Computed values

With transition-state theory on optB88-vdW//r2SCAN+rVV10, we obtain for the reaction O-[C4H12NSi]* + MoF6 → O-MoF5* + [C4H12NSi]F at a full inhibitor layer of bis(dimethylamino)dimethylsilane (bound by SiMe2(NMe2)2 + H* → SiC4H12N* + C2H7N; 2.1 per nm²) on amorphous SiO2 with 4.1×10¹⁴ OH/cm² (1.45 nm² cell, gas at 10 Pa) (remark: not checked against measurements; its electronic state is in doubt; one patch of a glass that a learned potential made; the slab has a lower form; with estimated vibrations) a common logarithm of the net per-site reaction rate in s⁻¹ at 250 °C, competition from other reactions ignored of -13.6, a common logarithm of the net per-site reaction rate in s⁻¹ at 400 °C, competition from other reactions ignored of -10.7 and a common logarithm of the net per-site reaction rate in s⁻¹ at 550 °C, competition from other reactions ignored of -8.8.